First-principles data

We ran r²SCAN on an O atom (bonded to 3 In and 1 Zn; 3.10 Å from the defect) at an O vacancy holding one H (charge -1; as H on metal; the missing O was bonded to 4 In; nearest metals In at 1.9 Å, In at 2.2 Å, In at 2.3 Å, In at 2.7 Å and Zn at 2.9 Å) in In-Zn-O in the amorphous phase (In:Zn at. ratio 1:2) (remark: not checked against measurements; a learned potential made the glass; it may ionize in a larger cell; metals trap two of the electrons, and in HSE06 such forms are almost never as stable as charge +1; without the cell's charged background, about 0.2 eV higher per unit of positive charge; with the core hole its sign may differ) and found that its ΔEB(O 1s, initial state) with respect to the pristine-film O average is -0.23 eV and its initial-state O 1s core-level binding energy shift relative to the same atom in the defect-free structure is -0.08 eV. When adsorbed AlH2(N(CH3)2) on NiAl(110) with Al/Ni termination is calculated with rev-vdW-DF2, the minimum adsorbate–surface Al–Ni distance is 2.46 Å, the shortest bond between an Al atom of the adsorbate and an Al atom of the surface is 2.75 Å, the minimum adsorbate–surface N–Al distance is 2.04 Å, the minimum adsorbate–surface H–Ni distance is 1.56 Å, the aluminum–nitrogen bond length in the adsorbate is 1.95 Å and the carbon–nitrogen bond length in the adsorbate is 1.48 Å.